Calculated properties

Within DFT-PBEsol, the (11-20) surface of BaCuSi (space group P-6m2) (10.3 Å film) is found to have a density of electronic states g(E) within roughly 0.2 eV on either side of the Fermi level of 0.758 states/eV per atom.
A zinc substitutional on gallium (Zn_Ga) (10-fold site) in MoGa5 (space group C2/c, monoclinic) (substituted fraction x = 1/30) was studied in DFT-HSE06 (remark: doubtful: it includes the strain energy of another functional's geometry), where its ΔE_sub equals -0.16 eV.